Simulation summary

We ran r²SCAN on SnGe in F-43m (remark: without LO-TO splitting) and found that its highest phonon wavenumber at q = 0 (without LO–TO splitting) is 237 cm-1. When Co3Ni in R-3m (+1.5% biaxial strain in the (0001) plane) is calculated with PBEsol+DMFT, the largest screened d-shell local moment in the paramagnetic phase is 0.797 μ_B, the largest instantaneous d-electron local moment is 1.627 μ_B and the ratio of the quasiparticle effective mass to the band mass is 2.183. We ran r²SCAN on CoFe7 in Fm-3m and found that its total magnetic moment per atom is 2.68 Bohr magnetons per atom. We ran PBEsol on SrCa7Ni4 in P1 (+3% biaxial strain in the (100) plane) and found that its mean atomic volume is 29.6 Å^3/atom. We ran HSE06 on Pd2CuSn4 in R-3m and found that its K_0 is 89 GPa. We ran r²SCAN on NiAg2Cu4 in R3m (remark: doubtful: it includes the strain energy of another functional's geometry) and found that its formation energy per atom is 0.14 eV per atom. We ran DSH on rock-salt YN in Fm-3m (+3.38% shear strain between [001] and [110]) and found that its calculated bandgap energy is 1.10 eV. Experiment gives unstrained YN (Fm-3m) a band gap of 1.5 eV. We ran r²SCAN on NaLiHfF6 in P312 and found that its crystallographic density D_x is 4.942 g/cm³, its average nearest-neighbor distance ⟨d_NN⟩ is 2.029 Å, its a-axis length is 5.155 Å, its c lattice constant is 4.707 Å and its mean distance d_avg of the 6 nearest atoms from the Hf site is 2.000 Å. When Mn6PdPt3Ni4 in P1 is calculated with HSE06 (remark: not the ground state), the D(E) averaged from about 0.4 eV below to about 0.4 eV above E_F is 0.272 states/eV per atom, the spin polarization ratio near the Fermi energy is -17.20 % and the maximum local spin moment is 4.197 μ_B. We ran PBEsol on SrCuMnGe2 in I-4m2 (+1% uniaxial strain along [001]) and found that its mean atomic volume is 18.6 Å^3/atom. We ran r2SCAN+rVV10 on In4AlN4Sb in R3m and found that its a-axis length is 3.371 Å, its c lattice constant is 52.88 Å, its crystallographic density D_x is 6.355 g/cm³ and its average nearest-neighbor distance ⟨d_NN⟩ is 2.142 Å. We ran r²SCAN on Hf4C3O in R-3m (with the lattice vectors of Ti4C3O) and found that its D(E) averaged from about 0.2 eV below to about 0.2 eV above E_F is 0.227 states/eV per atom.